crystal	symmetry	functional	energy of formation [eV/atom]	experiment
tetragonal Ti-Mn-Cu compound Ti5Mn4Cu	P4/mmm, no. 123	r2SCAN	-0.12	-
CoNb3S6	P6322	r2SCAN+rVV10	-1.23	-
LiZnPO4·H2O	Pna21	r2SCAN+rVV10	-1.96	-
tetragonal CaMgSn2O6 (calcium magnesium tin oxide)	P4/mmm, no. 123	r2SCAN	-1.99	-
hexagonal Ti-Be-Bi compound Ti6BeBi2	P-62m, no. 189	r2SCAN	-0.23	-
19H-silicon carbide	P3m1, no. 156	r2SCAN	-0.30	SiC (phase not stated): formation enthalpy -65.3 kJ/mol (298 K)